{"compound": "Rb2Mg2SbBi", "space_group": "P4mm", "system": "point defect Na(Mg), 1 out of 8", "method": "MS2", "remark": "doubtful", "net magnetic moment of the simulation cell (spin only) [μB]": 0.232, "maximum atom-resolved spin moment [μB]": 0.066}
{"compound": "ordered Ge0.75Si0.25", "space_group": "Cm", "system": "neutral point defect V(Si) (site 1 of 3), supercell of 36 atoms", "method": "PBEsol", "remark": "doubtful", "net magnetic moment of the simulation cell (spin only) [μB]": 0.221, "maximum atom-resolved spin moment [μB]": 0.020}
{"compound": "HfSSe", "space_group": "P-3m1", "system": "Ge substituting for Hf (next to 6 S), 1 in 8", "method": "LDA", "net magnetic moment of the simulation cell (spin only) [μB]": 0.000, "maximum atom-resolved spin moment [μB]": 0.000}
{"compound": "ordered W0.5Mo0.5Se1.5Te0.5", "space_group": "P3m1", "system": "point defect Ta(W), 1 out of 4", "method": "HSE06", "remark": "doubtful", "net magnetic moment of the simulation cell (spin only) [μB]": 0.500, "maximum atom-resolved spin moment [μB]": 0.087}
{"compound": "diamond cubic silicon", "space_group": "Fd-3m", "system": "point defect Bi(Si), 1 out of 32", "method": "PBEsol", "remark": "doubtful", "net magnetic moment of the simulation cell (spin only) [μB]": 0.100, "maximum atom-resolved spin moment [μB]": 0.002}
{"compound": "beta-silicon nitride", "system": "point defect Ga(Si), 1 out of 12", "method": "PBEsol", "remark": "doubtful: the moment doesn't fit the electron count, so bands are partly filled on this k-mesh", "net magnetic moment of the simulation cell (spin only) [μB]": 0.729, "maximum atom-resolved spin moment [μB]": 0.138}
{"compound": "GaAlN2", "space_group": "P3m1", "system": "neutral Al interstitial, 36-atom cell", "method": "r2SCAN", "net magnetic moment of the simulation cell (spin only) [μB]": 1, "maximum atom-resolved spin moment [μB]": 0.170}
{"compound": "ordered Sn0.5Si0.5O2", "space_group": "Cmmm", "system": "neutral point defect V(Si), biaxially strained by +2% in the (001) plane (tetragonal {001}), cell of 24 atoms", "method": "LDA", "net magnetic moment of the simulation cell (spin only) [μB]": 3.943, "maximum atom-resolved spin moment [μB]": 0.585}
{"compound": "Al4Se3S", "space_group": "P3m1", "system": "Zn substituting for Al (site 2 of 4), 1 in 16", "method": "PBE+D3(BJ)", "remark": "doubtful: the moment doesn't fit the electron count, so bands are partly filled on this k-mesh", "net magnetic moment of the simulation cell (spin only) [μB]": 0.555, "maximum atom-resolved spin moment [μB]": 0.024}
{"compound": "C54 Al2Ru", "system": "point defect Co(Ru), 1 out of 8", "method": "r2SCAN", "net magnetic moment of the simulation cell (spin only) [μB]": 1, "maximum atom-resolved spin moment [μB]": 0.893}
{"compound": "ordered Ge0.25Si0.75O2", "space_group": "Cmmm", "system": "neutral point defect F(i), supercell of 24 atoms", "method": "LDA", "net magnetic moment of the simulation cell (spin only) [μB]": 1, "maximum atom-resolved spin moment [μB]": 0.604}
{"compound": "TiSi2O6", "space_group": "C2", "system": "Nb substituting for Ti, 1 in 4", "method": "PBEsol", "net magnetic moment of the simulation cell (spin only) [μB]": 1, "maximum atom-resolved spin moment [μB]": 0.616}
{"compound": "LaY2LuO6", "space_group": "Pm", "system": "Hf substituting for Y (7-fold site), 1 in 6", "method": "PBE", "remark": "doubtful", "net magnetic moment of the simulation cell (spin only) [μB]": 0.000, "maximum atom-resolved spin moment [μB]": 0.000}
{"compound": "Al6P5N", "space_group": "P31m", "system": "neutral point defect H(i), supercell of 36 atoms", "method": "PBE+D3(BJ)", "remark": "doubtful: the moment doesn't fit the electron count, so bands are partly filled on this k-mesh", "net magnetic moment of the simulation cell (spin only) [μB]": 0.853, "maximum atom-resolved spin moment [μB]": 0.214}
{"compound": "ordered W0.5Mo0.5S2", "space_group": "P-6m2", "system": "point defect Sc(W), 1 out of 4", "method": "PBEsol", "remark": "doubtful: the moment doesn't fit the electron count, so bands are partly filled on this k-mesh", "net magnetic moment of the simulation cell (spin only) [μB]": 1.263, "maximum atom-resolved spin moment [μB]": 0.186}
{"compound": "In3GaSe4", "space_group": "P3m1", "system": "neutral In vacancy (site 2 of 3), 32-atom cell", "method": "r2SCAN+D3(BJ)", "remark": "doubtful: the moment doesn't fit the electron count, so bands are partly filled on this k-mesh", "net magnetic moment of the simulation cell (spin only) [μB]": 0.777, "maximum atom-resolved spin moment [μB]": 0.154}